[r2SCAN] HfTaIn4 (space group P4/mmm), +1% biaxial strain in the (001) plane: mean atomic volume = 22.6 A^3/atom
[GFN1-xTB (tight binding)] Ag4NaBr5 (space group #139), (001) in-plane biaxial strain of +0.8%: strain energy E_s = 0.769 meV per atom, mean biaxial stress (tension positive) = 0.606 GPa
[MS0] Fe2MnSi (space group #225): N(E) within ~0.2 eV of E_F = 0.892 states/eV per atom, avg. Fermi velocity v_F = 1.439 10⁵ m/s, spin polarisation near the Fermi level = 99.99 %, maximum site-projected spin moment = 2.446 Bohr magnetons
[PET-OMat-S (machine-learned potential)] Ca4N2Se (space group Cmcm): ΔH_f = -1.16 eV atom⁻¹
[r2SCAN] LiZn2GaS4 (space group I-42m): CBM effective mass = 0.25 m_e
[PBEsol+D3] PSF3 (space group #31), at 1 gigapascals: mean atomic volume = 15.4 A^3/atom
[N12] PbSn2Ca3Te6 (space group #12): calculated min. direct gap = 0.496 eV
[r2SCAN] Ga2ZnSeS3 (space group #8): mean atomic volume = 21.6 A^3/atom
[PBEsol] Ti2SiC (space group #160): bulk modulus B = 174 GPa
[HSE06] C49-TiSi2, (100) in-plane biaxial strain of +2%: calculated band-gap energy = 0.00 eV; vs experiment: unstrained TiSi2 (C49, Cmcm): band gap 0 eV (metallic, no gap)
[GFN1-xTB (tight binding)] In4AsP3 (space group Cm): bulk modulus B = 64 GPa
[PBEsol] GaRbC2O6 (space group #148): CBM effective mass = 1.11 m_e
[MGGAC] Al4N2PSb (space group #6), uniaxially strained by +0.5% along [001]: N(E) within ~0.2 eV of E_F = 0.105 states/eV per atom
[HSE06] Hf2MoAu (space group P4/mmm): softest optical mode frequency at q = 0 (negative if unstable) = 70.45 1/cm
[r2SCAN] Pd3Si2 (space group #166), (0001) in-plane biaxial strain of +1.2%: length of lattice vector a = 2.923 angstrom, lattice parameter c = 29.43 angstrom, ρ = 8.587 g/cc, avg. NN distance r_NN = 2.469 angstrom, smallest first-neighbour distance of palladium = 2.440 angstrom, d_max from Pd to its first coordination shell = 2.923 angstrom
[r2SCAN] SnGe3Si6 (space group #119): length of lattice vector a = 3.969 angstrom, lattice parameter c = 28.12 angstrom, ρ = 3.786 g/cc, avg. NN distance r_NN = 2.411 angstrom, smallest first-neighbour distance of tin = 2.550 angstrom, d_max from Sn to its first coordination shell = 2.550 angstrom
[HSE06] RhMgKCl6 (space group #149), with the lattice vectors of RbMgRhCl6: calculated min. direct gap = 3.632 eV
[rev-vdW-DF2] IrTi2N (space group #166) (remark: doubtful: it includes the strain energy of another functional's geometry): ΔH_f = -1.31 eV atom⁻¹
[r²SCANh] BiLiNa3Cs2As (space group #6): mean atomic volume = 35.6 A^3/atom
[HSE06] In2GaP2As (space group C2): calculated band-gap energy = 1.32 eV
[rVV10] Ge3Te4 (space group #166): softest optical mode frequency at q = 0 (negative if unstable) = 18.75 1/cm
[HSE06] delafossite CuYO2 (space group #166), strained +4.5% in shear between [11-20] and [1-100]: calculated min. direct gap = 4.045 eV
[MN12-SX] MgSeO4 (space group #63): calculated min. direct gap = 5.625 eV
[HISS] ilmenite-type TiZnO3: calculated band-gap energy = 5.53 eV; vs experiment: band gap 3.06 eV